Computed values

A (0 0 1) slab of calcium yttrium nickel nitride CaY$_{5}$Ni$_{2}$N$_{6}$ (P4mm) was studied in PBEsol, where its surface formation energy equals 1.2 J m-2.
Within r2SCAN, the scandium manganese carbide ScMnC$_{2}$ (P6$_{3}$/mmc) is found to have a magnetic moment of 0.0 μB/atom.
Y4Ge (P21/c) was studied in r2SCAN, where its magnetic moment equals 0.4 μB/atom.
Within HSE06, the niobium vanadium sulfide NbVS$_{4}$ (Pmma) is found to have a calculated VBM–CBM gap of 0.6 eV.
Within r2SCAN, an intermetallic Ti$_{2}$NbSn(2 1 0) slab (P4$_{2}$/mmc) is found to have a surface formation energy of 1.7 J m-2.
ScPdB (P-62m) was studied in r2SCAN, where its E$_{f}$ equals -0.7 eV atom⁻¹.
Within r2SCAN, a (1 1 0) slab of chromium monoarsenide (CrAs) (P4/nmm) is found to have a vacuum work function of 4.8 eV.
Within r2SCAN+rVV10, the niobium palladium sulfide NbPdS$_{3}$ (C2/c) is found to have a magnetic moment of 0.0 μB/atom.
Within r2SCAN, Hf5NbC6 (C2/m) is found to have a magnetic moment of 0.0 μB/atom.
Within PBEsol+DMFT at 600 K with a fixed double counting, paramagnetic, the cobalt palladium lead selenide CoPd$_{5}$Pb$_{4}$Se$_{4}$ (P2/m) (double counting: fixed, bands: pbesol, kelvin: 600) is found to have a DMFT gap in the paramagnetic phase of 0.0 eV, a largest long-time local moment (z component, paramagnetic DMFT) of 1.55 μB and a maximum DMFT instantaneous local moment √⟨m_z²⟩ of 1.82 μB.
Within r2SCAN, the lanthanum boride La$_{3}$B$_{2}$ (C2/m) (remark: the magnetic order is undecided) is found to have a maximum local moment m$_{max}$ of 0.18 μB, a saturation magnetisation μ_0M_s of 0.00 T, an abs((N_↑ − N_↓)/(N_↑ + N_↓)) at E$_{F}$ of 0.00 % and a ferromagnetic stabilization energy relative to the lowest competing magnetic order of -4 meV per magnetic atom.
Within r2SCAN, the hafnium zirconium nitride HfZr$_{2}$N$_{4}$ (Cmc2$_{1}$) is found to have a crystallographic density D$_{x}$ of 8.16 g/cm³, an energy above the convex hull of competing phases of 16 meV atom⁻¹ and a cohesive energy per atom of 7.09 eV atom⁻¹.